Within r²SCAN, a Zn atom (bonded to 4 O; 3.15 Å from the defect) at interstitial H (charge +1; as a hydroxyl; nearest metals In at 2.5 Å, Zn at 2.6 Å, Zn at 2.8 Å, Ga at 2.9 Å and Zn at 3.2 Å) in low-density amorphous structure of InGaZnO4 at 5.53 grams per cubic centimetre (remark: such values missed their lab check; a learned potential made the glass) is found to have an electric quadrupole interaction constant C_Q(⁶⁷Zn) of 19.9 MHz and an asymmetry parameter of the nuclear quadrupole interaction of 0.76.